Simulation summary

With rev-vdW-DF2, we obtain for outward H diffusion at CoSi2(110) (Co/Si termination) (1.2 H/nm², most stable site at 2.15–4.3 Å depth → most stable site at depth ≤ 2.15 Å) (remark: not checked against measurements; not the effective barrier, as the route passes a lower minimum that would trap the atom) an ETS − EIS without zero-point energy of 0.23 eV.
With RPBE on rescaled rev-vdW-DF2 geometries, we obtain for outward fluorine transport at the MoSi2(112) surface (tetragonal phase, Si termination) (1.2 F/nm², most stable site at 2.15–4.3 Å depth → most stable site at depth ≤ 2.15 Å) (remark: not checked against measurements; not the effective barrier, as the route passes a lower minimum that would trap the atom) an ETS − EIS without zero-point energy of 0.77 eV.
Calculations on outward H diffusion at NiSi(010) (Ni/Si termination) (axes b < a < c, the most weakly bound atom of an adsorbed layer of 10.4 H atoms/nm² (6 per cell), with the others left on the surface, from its most stable site 2.15 to 4.3 Å deep to that up to 2.15 Å deep) with rev-vdW-DF2 (remark: not checked against measurements; not the effective barrier, as the route passes a lower minimum that would trap the atom) yield an ETS − EIS without zero-point energy of 0.17 eV.
Calculations on diffusion of subsurface F toward the Cu(111) surface (most weakly bound atom of a 5.9 atoms/nm² F adlayer (3 per cell), the rest remaining adsorbed, from its most stable site at a depth of 2.15–4.3 Å to its most stable subsurface site within 2.15 Å of the surface) with RPBE on rescaled rev-vdW-DF2 geometries (remark: not checked against measurements; a host atom moved far off its site; metastable, as a structure with a displaced host atom lies lower; a lower minimum on the inner side makes the barrier from there higher; the saddle leads to a state with a displaced host atom; not the effective barrier, as the route passes a lower minimum that would trap the atom) yield an ETS − EIS without zero-point energy of 0.00 eV.
With RPBE on rescaled rev-vdW-DF2 geometries, we obtain for inward diffusive transport of H at the mixed Co–Si termination of CoSi(100) (8 H adatoms per cell (10.3 per nm²), the least tightly bound one going from its lowest-energy absorbed state up to 2.15 Å deep to the lowest-energy one 2.15–4.3 Å deep, the rest staying on the surface) (remark: not checked against measurements; metastable, as a structure with two adatoms bonded lies lower; a lower minimum on the outer side makes the barrier from there higher; not the effective barrier, as the route passes a lower minimum that would trap the atom) an ETS − EIS without zero-point energy of 0.53 eV.
Calculations on P in-diffusion at Si-terminated tetragonal WSi2(112) (1.2 P nm⁻², initial state: lowest-energy site ≤ 2.15 Å deep, final state: lowest-energy site 2.15–4.3 Å deep) with RPBE on rescaled rev-vdW-DF2 geometries (remark: not checked against measurements; a host atom moved far off its site; metastable, as a structure with a displaced host atom lies over 1 eV lower; the saddle leads to a state with a displaced host atom; not the effective barrier, as the route passes a lower minimum that would trap the atom) yield an ETS − EIS without zero-point energy of 1.93 eV.
With RPBE on rescaled rev-vdW-DF2 geometries, we obtain for O diffusion into the Al-terminated Al3Ta(110) surface (1.4 O nm⁻², initial state: lowest-energy site ≤ 2.15 Å deep, final state: lowest-energy site 2.15–5 Å deep) (remark: not checked against measurements; not the effective barrier, as the route passes a lower minimum that would trap the atom) an ETS − EIS without zero-point energy of 0.61 eV.
Calculations on outward diffusion of N at the Si/Ti-terminated C54-TiSi2(131) surface (axes a < b < c, 1.4 N atoms/nm², from its most stable site 2.15 to 4.3 Å deep to that up to 2.15 Å deep) with rev-vdW-DF2 (remark: not checked against measurements; not the effective barrier, as the route passes a lower minimum that would trap the atom) yield an ETS − EIS without zero-point energy of 0.65 eV.
Calculations on S diffusion into the Si-terminated NiSi2(111) surface (2.0 S nm⁻², initial state: lowest-energy site ≤ 2.58 Å deep, final state: lowest-energy site 2.58–5.16 Å deep) with RPBE on rescaled rev-vdW-DF2 geometries (remark: not checked against measurements; a host atom moved far off its site; metastable, as a structure with a displaced host atom lies lower; a whole plane shifted sideways, so it may depend on the slab's size; not the effective barrier, as the route passes a lower minimum that would trap the atom) yield an ETS − EIS without zero-point energy of 0.87 eV.
Calculations on P diffusion into the Si-terminated PtSi(011) surface (axis order b < a < c, 1.3 nm⁻² of P, most stable site (depth ≤ 2.37 Å) to most stable site (depth 2.37–4.73 Å)) with rev-vdW-DF2 (remark: not checked against measurements; metastable, as a structure with a displaced host atom lies over 1 eV lower; the saddle leads to a state with a displaced host atom; not the effective barrier, as the route passes a lower minimum that would trap the atom) yield an ETS − EIS without zero-point energy of 1.84 eV.
With RPBE on rescaled rev-vdW-DF2 geometries, we obtain for outward diffusion of O at the Al/Co-terminated CoAl(110) surface (the most weakly bound atom of an adsorbed layer of 4.4 O atoms/nm² (3 per cell), with the others left on the surface, from its most stable site 2.15 to 4.3 Å deep to that up to 2.15 Å deep) (remark: not checked against measurements; magnetic, but relaxed without spin; not the effective barrier, as the route passes a lower minimum that would trap the atom) an ETS − EIS without zero-point energy of 0.08 eV.
Calculations on outward O diffusion at TiSi(210) (Si/Ti termination) (axes b < c < a, the most weakly bound atom of an adsorbed layer of 5.1 O atoms/nm² (5 per cell), with the others left on the surface, from its most stable site 2.15 to 4.3 Å deep to that up to 2.15 Å deep) with rev-vdW-DF2 (remark: not checked against measurements; not the effective barrier, as the route passes a lower minimum that would trap the atom) yield an ETS − EIS without zero-point energy of 0.74 eV.
Calculations on Cl diffusion into the Si-terminated IrSi(011) surface (axis order b < a < c, 1.3 nm⁻² of Cl, most stable site (depth ≤ 2.15 Å) to most stable site (depth 2.15–4.3 Å)) with BEEF-vdW on rescaled rev-vdW-DF2 geometries (remark: not checked against measurements; a host atom moved far off its site; metastable, as a structure with a displaced host atom lies over 1 eV lower; a whole plane shifted sideways, so it may depend on the slab's size; a lower minimum on the outer side makes the barrier from there higher; the saddle leads to a state with a displaced host atom; not the effective barrier, as the route passes a lower minimum that would trap the atom) yield an ETS − EIS without zero-point energy of 0.72 eV.
With BEEF-vdW on rescaled rev-vdW-DF2 geometries, we obtain for diffusion of subsurface O toward the Ru(10-10) surface (most weakly bound atom of a 10.1 atoms/nm² O adlayer (7 per cell), the rest remaining adsorbed, from its most stable site at a depth of 2.15–4.3 Å to its most stable subsurface site within 2.15 Å of the surface) (remark: not checked against measurements; metastable, as a structure with another adatom moved lies lower; the saddle leads to a state with another adatom moved; not the effective barrier, as the route passes a lower minimum that would trap the atom) an ETS − EIS without zero-point energy of 1.30 eV.